crystal & system & method & remark & oxygen–oxygen bond length [Å] & maximum harmonic wavenumber ν̃_max of the defect atoms, host held fixed [cm^-1] & mean Bader charge on those oxygen atoms [e] \\
\hline
oxygen interstitial defect in a-In-Ga-O, In/Ga = 2/1 & charge 0, as a peroxide ion, with O bonded to In at 2.12 Å, In at 2.19 Å, and O bonded to In at 2.22 Å, In at 2.25 Å, In at 2.35 Å & DFT (r2SCAN) & a learned potential made the glass & 1.466 & 933 & -0.70 \\
oxygen interstitial defect in a-In-Ga-O, In/Ga = 1/2 & charge 0, as a peroxide ion, with O bonded to Ga at 1.90 Å, Ga at 2.05 Å, and O bonded to Ga at 1.97 Å, Ga at 2.01 Å & DFT (r2SCAN) & a learned potential made the glass & 1.469 & 888 & -0.70 \\